{"compound": "substitutional N on one Si site 2.5 Å below the Si-terminated (112) surface of tetragonal MoSi₂", "method": "r2SCAN+rVV10 on rescaled rev-vdW-DF2 geometries", "remark": "the same calculation in rev-vdW-DF2 missed its lab check on pure metals; metastable, as a structure with a displaced host atom lies lower", "substitution energy E_sub with NH₃ gas minus 3/2 H₂ as the N reservoir and solid Si as the Si reservoir [eV]": 2.93, "energy of segregation from the corresponding site 4.4 Å deep to this site (negative if favorable) [eV]": -1.24}
{"compound": "Si/Ti-terminated C54-TiSi₂(131) with one Si atom 4.6 Å below the surface replaced by P", "system": "axes chosen so that a < b < c", "method": "BEEF-vdW on rescaled rev-vdW-DF2 geometries", "remark": "the same calculation in rev-vdW-DF2 missed its lab check on pure metals", "substitution energy E_sub with PH₃ gas minus 3/2 H₂ as the P reservoir and solid Si as the Si reservoir [eV]": -0.56}